Simulation summary

single Cu adatom at a B-type step on Cu(111) with Ag in every other edge site; transition-state theory on RPBE with r2SCAN+rVV10's prefactor (remark: the same calculation in r2SCAN+rVV10 missed its lab check on barriers; the adatom is metastable, as it's lower once it enters or rearranges the surface; the added element's arrangement is assumed); downhill hop rate across the step edge, per path, 25 °C: 1100 s⁻¹; downhill hop rate across the step edge, per path, 100 °C: 86000 s⁻¹; downhill hop rate across the step edge, per path, 250 °C: 1.2e+07 s⁻¹; downhill hop rate across the step edge, per path, 400 °C: 1.9e+08 s⁻¹
single Ir adatom at an A-type step on Ir(111) with 50% Ru in the edge row, at every other site; transition-state theory on PBEsol (remark: the same calculation in r2SCAN+rVV10 missed its lab check on barriers; the added element's arrangement is assumed); downhill hop rate across the step edge, per path, 25 °C: 1400 s⁻¹; downhill hop rate across the step edge, per path, 100 °C: 96000 s⁻¹; downhill hop rate across the step edge, per path, 250 °C: 1.2e+07 s⁻¹; downhill hop rate across the step edge, per path, 400 °C: 1.8e+08 s⁻¹